r2SCAN predicts that Al3In2Au8 (Cmmm, #65) has a permittivity at 633 nm (ε1) of -24 and a permittivity at 633 nm (ε2) of 17.
r2SCAN gives Ga2PtRhLa (P4/nmm, #129) a permittivity at 633 nm (ε1) of -2.5 and a permittivity at 633 nm (ε2) of 16.
r2SCAN gives La2Ni2In3 (C2/m) a permittivity at 633 nm (ε1) of -4.4 and a permittivity at 633 nm (ε2) of 22.
r2SCAN gives Pd3NbMg2 (P4/mmm, #123) a permittivity at 633 nm (ε1) of -11 and a permittivity at 633 nm (ε2) of 16.
r2SCAN gives Ti6WGa5 (C2/m) a permittivity at 633 nm (ε1) of 3.1 and a permittivity at 633 nm (ε2) of 25.
r2SCAN predicts that Ga5Cu6Y3 (Immm, #71) has a permittivity at 633 nm (ε1) of -4.9 and a permittivity at 633 nm (ε2) of 16.
r2SCAN predicts that Zn5CuZr6 (Immm, #71) has a permittivity at 633 nm (ε1) of 5.8 and a permittivity at 633 nm (ε2) of 26.
r2SCAN gives NbNi9Ga2 (P4/mmm) a permittivity at 633 nm (ε1) of -9.2 and a permittivity at 633 nm (ε2) of 28.
r2SCAN gives AgMgYLa (F-43m, #216) a permittivity at 633 nm (ε1) of -3.3 and a permittivity at 633 nm (ε2) of 9.9.
r2SCAN predicts that SnGaPt (F-43m, #216) has a permittivity at 633 nm (ε1) of -3.8 and a permittivity at 633 nm (ε2) of 13.
r²SCAN+rVV10 gives HfZr3Bi4 (Pmmn) a permittivity at 633 nm (ε1) of 8.8 and a permittivity at 633 nm (ε2) of 24.
r2SCAN gives ZnPt2Sr (R-3m, #166) a permittivity at 633 nm (ε1) of -1.1 and a permittivity at 633 nm (ε2) of 17.
r2SCAN gives Sr2ZnAl7 (P-4m2) a permittivity at 633 nm (ε1) of 5.5 and a permittivity at 633 nm (ε2) of 33.
r2SCAN gives CuMoZrHf (F-43m, #216) a permittivity at 633 nm (ε1) of -7.8 and a permittivity at 633 nm (ε2) of 24.
r2SCAN predicts that CaIn2Ga (I4/mmm) has a permittivity at 633 nm (ε1) of -21 and a permittivity at 633 nm (ε2) of 20.
r2SCAN gives Nb3Ta3Sb2 (Pmm2, #25) a permittivity at 633 nm (ε1) of 6.3 and a permittivity at 633 nm (ε2) of 25.
r2SCAN predicts that Ir4YSr (F-43m, #216) has a permittivity at 633 nm (ε1) of -15 and a permittivity at 633 nm (ε2) of 36.
r2SCAN gives CaLaRh2As2 (Imm2) a permittivity at 633 nm (ε1) of 0.37 and a permittivity at 633 nm (ε2) of 17.
r2SCAN predicts that CuAg3Zn12 (P4/mmm) has a permittivity at 633 nm (ε1) of -25 and a permittivity at 633 nm (ε2) of 21.
r2SCAN gives TiZrLa (P4/nmm, #129) a permittivity at 633 nm (ε1) of -11 and a permittivity at 633 nm (ε2) of 25.
r²SCAN+rVV10 gives Bi2LaLi (P4/nmm, #129) a permittivity at 633 nm (ε1) of 8.0 and a permittivity at 633 nm (ε2) of 11.
r2SCAN predicts that AlZr6O (R-3, #148) has a permittivity at 633 nm (ε1) of -0.63 and a permittivity at 633 nm (ε2) of 22.
r2SCAN gives RuCo3 (P63/mmc, #194) a permittivity at 633 nm (ε1) of -5.7 and a permittivity at 633 nm (ε2) of 34.
r2SCAN gives NiSr2Si2 (C2/m, #12) a permittivity at 633 nm (ε1) of 1.6 and a permittivity at 633 nm (ε2) of 10.